With r2SCAN, we obtain for HfSiC2 [P63mc] ((10-10)-plane biaxial strain: +1.5%) a static dielectric constant κ of 17.0.